Crystal  Symmetry  System  observed  Theory  Result
CsSrCaO₆Br  R3  in the CsSrCaO₆I lattice  -  r2SCAN-L  computed lowest direct bandgap 1.631 eV
HgBe₄SSe₄  R3m  -  -  rMGGAC  computed lowest direct bandgap 1.559 eV
ordered AlP₀.₆₂₅As₀.₃₇₅  Amm2  Amm2 atomic arrangement with 38% mixed pairs  -  HSE06  computed lowest direct bandgap 2.108 eV
PbAs4Se7  P-3m1  -  -  LDA  computed lowest direct bandgap 0.305 eV
SnBi₂ZrO₆  R3  -  -  HSE06  computed lowest direct bandgap 3.005 eV
stannite Cu₂ZnGeS₄  -  +4.5% shear, axes [001] and [100]  unstrained Cu2ZnGeS4 (stannite, I-42m): band gap = 2.25 eV (300 K, direct)  HSE06  computed lowest direct bandgap 1.650 eV; median of the optical transition energies 6.354 eV
Hf₂ZrSnS₈  P2/m  -  -  PBE0  computed lowest direct bandgap 2.175 eV
In6WO12  R-3  -  -  HSE06  computed lowest direct bandgap 3.775 eV
C₂₀H₁₄N₂S₆  P2₁/c  -  -  LDA  computed lowest direct bandgap 0.832 eV
C₃H₃N₇O₃  P1̄  -  -  HSE06+D3(BJ)  computed lowest direct bandgap 4.333 eV; orientationally averaged effective hole mass (harmonic average) 3.713 m_e
ordered Bi₂S₀.₅Te₂.₅  Cm  +1.5% shear, axes [010] and [001]  -  r2SCAN-L  computed lowest direct bandgap 0.692 eV
ordered AlSb₀.₅P₀.₅  I4̄2d  at p = 2 GPa  -  DD-PBE0  computed lowest direct bandgap 1.221 eV; median of the optical transition energies 4.779 eV